Compound; Symmetry; System; Theory; Remark; Result
O vacancy near an interface of the HfO2/SiO2/Si(001) stack; -; 0.2 Å into the Si from interface 4, the lower (001) face of Si against SiO2, at a site bonded to 2 Si; HSE06; one site in one model; "net spin moment (charge state -1) 1 μB; shortest distance across the vacancy, Si-Si (charge state -1) 5.34 Å; largest Hirshfeld spin of one atom, on Si (charge state -1) 0.53 μB"
gas-phase EI fragmentation pathway SnOI + e⁻ → SnO + I⁺ + 2e⁻; -; -; CCSD(T)//ωB97X-D3(BJ); not checked against measurements; thermochemical threshold energy at 0 K 10.76 eV
F on Se's site beside a vacancy of Se in the same plane in free-standing monolayer 2H-WSe2; -; -; HSE06; "the same atoms are lower as another defect; such sites, shapes and spins missed their lab check"; "net spin moment (charge +1) 0.0 μB; distance from the F atom to its nearest neighbour, W (charge +1) 2.17 Å; Bader charge of the F atom (charge +1) -0.75 e; net spin moment (charge 0) 1 μB; distance from the F atom to its nearest neighbour, W (charge 0) 2.21 Å; Bader charge of the F atom (charge 0) -0.76 e"
monoclinic HfO2; P21/c; Na on Hf's site, net spin 1 μB at charge 0 and 0 μB at charge -1, in a metastable form at charge -1; r2SCAN; "from an extrapolated curve; such values missed their lab check"; relaxation energy (charge 0, from the geometry of charge -1) 1.04 eV
gas-phase reaction Ir(MeCp)(chd) → Ir(chd) + MeCp; -; chd: 1,3-cyclohexadiene; optB88-vdW//PBE0-D3(BJ); not checked against measurements; reaction enthalpy at 298 K 469.3 kJ/mol
clean (100)-oriented TiN surface; -; reaction imidazole → N2C3H3* + H* (by N-H scission, with the H going to the surface's N), slab cell with a surface area of 1.16 nm²; r2SCAN+rVV10; this method missed its lab check on barriers; transition-state energy (relative to the separated reactants) -0.27 eV
perovskite-type SrTiO3 in which lanthanum replaces 1 of the strontium atoms and aluminum replaces 1 of the titanium atoms in 4 formula units; -; minimum-energy arrangement among those tried, (001) film, biaxial in-plane strain = -1%, P2, pseudocubic coordinates with a ≤ b, monodomain, strain clamped, T = 0 K; LDA; "the same calculation in r2SCAN+rVV10 missed its lab check; for one orientation of the dopants; omits the quantum motion that keeps real SrTiO3 non-polar"; "mean static permittivity 76.7; static permittivity normal to the film 58.6; static permittivity along a 64.2; static permittivity along b 107; static permittivity along c 58.6"
Ca3Hf2O7 (Ruddlesden-Popper); -; (001) film at +2% biaxial strain, space group Cmc21, the ideal Ruddlesden-Popper cell's axes a ≤ b; LDA; the same calculation in PBEsol on the r2SCAN+rVV10 structure missed its lab check; "optical permittivity along a 4.26; optical permittivity along b 4.26; optical permittivity along c 4.14"